Calculated properties

transition-state theory on r2SCAN+rVV10 (no better than guessing on published processes) gives the initial uptake of tetrakis(dimethylamido)hafnium after the inhibitor (dimethylamino)trimethylsilane (100 Pa; a layer with a one-molecule gap in each cell wherever it stays) on bare W(110) versus hydroxylated wurtzite ZnO(0001), with 5.6 bridging OH per nm² (precursor at 10 Pa) (remark: this method missed its lab check on sticking probabilities; first steps on ideal surfaces, not a film's selectivity; this approach missed its lab check on selectivity; uptake on W(110) may be too high) a log10 of the uptake selectivity for W(110) over ZnO (ratio of rates) at 350 °C of 0.0.